[HSE06] gallium vacancy near the interface of SiO2 with the (1-100) surface of GaN, 3.4 Å into the GaN from interface 2, site bonded to 4 N (remark: one site in one model; the defect moves or rebonds away from this site; this method missed its lab check): transition level above valence band of GaN (+3/+2) = 0.89 eV, transition level below conduction band of GaN (+3/+2) = 2.32 eV, transition level above valence band of amorphous SiO2 (+3/+2) = 2.16 eV, transition level below conduction band of amorphous SiO2 (+3/+2) = 5.31 eV, transition level above valence band of GaN (+2/0) = 0.93 eV, transition level below conduction band of GaN (+2/0) = 2.29 eV